* Hf3SiO8 (space group I-42m): r²SCAN+rVV10 mass per unit volume 9.13 g cm⁻³, energy relative to the most stable decomposition products 49 meV atom⁻¹, cohesive energy per atom 7.61 eV/atom
* Ti2Ru (space group I4/mmm): DFT-r2SCAN mass per unit volume 7.18 g cm⁻³, energy relative to the most stable decomposition products 19 meV atom⁻¹, cohesive energy per atom 5.78 eV/atom, Fermi-level density of states 0.94 per eV per atom
* Mg2IrO4 (space group C2221): DFT-r2SCAN mass per unit volume 6.62 g cm⁻³, energy relative to the most stable decomposition products 75 meV atom⁻¹, cohesive energy per atom 5.16 eV/atom
* Ba2SiTe4 (space group P21/m): DFT-r2SCAN mass per unit volume 5.04 g cm⁻³, energy relative to the most stable decomposition products -3 meV atom⁻¹, cohesive energy per atom 3.83 eV/atom [expt.: density = 5.2 g/cm³ (monoclinic, calculated from lattice parameters, X-ray)]
* Rb2SnAs2 (space group Ibam): r²SCAN+rVV10 mass per unit volume 4.07 g cm⁻³, energy relative to the most stable decomposition products -7 meV atom⁻¹, cohesive energy per atom 2.80 eV/atom
* Mn5Ni8Sn3 (space group R-3m): r²SCAN+rVV10 mass per unit volume 8.65 g cm⁻³, energy relative to the most stable decomposition products 16 meV atom⁻¹, cohesive energy per atom 4.44 eV/atom, Fermi-level density of states 0.55 per eV per atom
* Al32N (space group P-43m), without spin polarization: DFT-r2SCAN mass per unit volume 2.81 g cm⁻³, cohesive energy per atom 3.66 eV/atom, Fermi-level density of states 0.333 per eV per atom
* CaPbAl4O8 (space group Imm2): r²SCAN+rVV10 mass per unit volume 4.52 g cm⁻³, energy relative to the most stable decomposition products 36 meV atom⁻¹, cohesive energy per atom 6.12 eV/atom
* CaLaGa3OS6 (space group P21): DFT-r2SCAN mass per unit volume 3.76 g cm⁻³, energy relative to the most stable decomposition products -1 meV atom⁻¹, cohesive energy per atom 4.58 eV/atom
* Ni6Si2B (space group P-62m): DFT-r2SCAN mass per unit volume 7.73 g cm⁻³, energy relative to the most stable decomposition products -16 meV atom⁻¹, cohesive energy per atom 5.29 eV/atom, Fermi-level density of states 0.41 per eV per atom
* KScSe2 (space group R-3m): DFT-r2SCAN mass per unit volume 3.84 g cm⁻³, energy relative to the most stable decomposition products -131 meV atom⁻¹, cohesive energy per atom 4.36 eV/atom
* NaLuS2 (space group R-3m): DFT-r2SCAN mass per unit volume 5.04 g cm⁻³, energy relative to the most stable decomposition products -175 meV atom⁻¹, cohesive energy per atom 4.93 eV/atom
* Sc2MoO6 (space group P321): DFT-r2SCAN mass per unit volume 4.47 g cm⁻³, energy relative to the most stable decomposition products 34 meV atom⁻¹, cohesive energy per atom 6.49 eV/atom
* KInTe2 (space group I4/mcm): DFT-r2SCAN mass per unit volume 4.82 g cm⁻³, energy relative to the most stable decomposition products -74 meV atom⁻¹, cohesive energy per atom 2.84 eV/atom
* ThSiS (space group I4/mmm): r²SCAN+rVV10 mass per unit volume 7.44 g cm⁻³, energy relative to the most stable decomposition products 7 meV atom⁻¹, cohesive energy per atom 6.27 eV/atom, Fermi-level density of states 0.16 per eV per atom [expt.: ThSiS (tetragonal, P4/nmm): density = 7.37 g/cm³ (powder, experimental density)]
* Gd8TaNb7O32 (space group C2): DFT-r2SCAN mass per unit volume 7.09 g cm⁻³, energy relative to the most stable decomposition products 1 meV atom⁻¹, cohesive energy per atom 7.09 eV/atom
* Pd6B (space group C2/c): DFT-PBEsol mass per unit volume 11.27 g cm⁻³, energy relative to the most stable decomposition products -4 meV atom⁻¹, Fermi-level density of states 0.74 per eV per atom
* stannite Ag2CdSnS4: r²SCAN+rVV10 mass per unit volume 4.94 g cm⁻³, energy relative to the most stable decomposition products 13 meV atom⁻¹, cohesive energy per atom 3.36 eV/atom [expt.: Ag2CdSnS4 (orthorhombic, Cmc21): density = 4.9521 g/cm³ (X-ray density)]
* KTl (space group P63/mmc): optB86b-vdW mass per unit volume 5.33 g cm⁻³, energy relative to the most stable decomposition products 36 meV atom⁻¹, Fermi-level density of states 0.25 per eV per atom
* ZnAlAsS (space group Pmn21): DFT-r2SCAN mass per unit volume 3.91 g cm⁻³, energy relative to the most stable decomposition products 0 meV atom⁻¹, cohesive energy per atom 3.52 eV/atom
* MgRh2Te4 (space group C2/m), no spin: r²SCAN+rVV10 mass per unit volume 7.00 g cm⁻³, cohesive energy per atom 3.78 eV/atom, Fermi-level density of states 0.525 per eV per atom
* Ti2Co12P7 (space group P-6): DFT-r2SCAN mass per unit volume 7.30 g cm⁻³, energy relative to the most stable decomposition products -6 meV atom⁻¹, cohesive energy per atom 4.91 eV/atom, Fermi-level density of states 0.39 per eV per atom
* TaMoO5 (space group C2/c): r²SCAN+U+rVV10 mass per unit volume 7.04 g cm⁻³, energy relative to the most stable decomposition products 49 meV atom⁻¹
* Cu2ZnSiSe2S2 (space group Pc): DFT-r2SCAN mass per unit volume 4.71 g cm⁻³, energy relative to the most stable decomposition products -1 meV atom⁻¹, cohesive energy per atom 3.70 eV/atom
* BaAl2Sb2O7 (space group R32): r²SCAN+rVV10 mass per unit volume 4.46 g cm⁻³, energy relative to the most stable decomposition products 26 meV atom⁻¹, cohesive energy per atom 5.49 eV/atom
* Ca3Mn2O7 (space group I4/mmm): DFT-r2SCAN mass per unit volume 4.31 g cm⁻³, energy relative to the most stable decomposition products 18 meV atom⁻¹, cohesive energy per atom 5.44 eV/atom
* Pd7Au (space group Fm-3m): DFT-r2SCAN mass per unit volume 12.79 g cm⁻³, energy relative to the most stable decomposition products 5 meV atom⁻¹, cohesive energy per atom 4.04 eV/atom, Fermi-level density of states 1.23 per eV per atom
* Ba2CuO2I (space group P21/m): DFT-r2SCAN mass per unit volume 4.81 g cm⁻³, energy relative to the most stable decomposition products -22 meV atom⁻¹, cohesive energy per atom 4.64 eV/atom
* Zr2Fe3Ir (space group R-3m): DFT-r2SCAN mass per unit volume 9.67 g cm⁻³, energy relative to the most stable decomposition products -3 meV atom⁻¹, cohesive energy per atom 5.85 eV/atom, Fermi-level density of states 0.68 per eV per atom
* OsCu63 (space group Fm-3m): DFT-r2SCAN mass per unit volume 9.46 g cm⁻³, energy relative to the most stable decomposition products 24 meV atom⁻¹, cohesive energy per atom 3.94 eV/atom, Fermi-level density of states 0.30 per eV per atom
* TbCoSc6I12 (space group R-3): r²SCAN+rVV10 mass per unit volume 5.05 g cm⁻³, energy relative to the most stable decomposition products -7 meV atom⁻¹
* K2Pt3Te4 (space group Fmmm): r²SCAN+rVV10 mass per unit volume 7.39 g cm⁻³, energy relative to the most stable decomposition products 53 meV atom⁻¹, cohesive energy per atom 3.99 eV/atom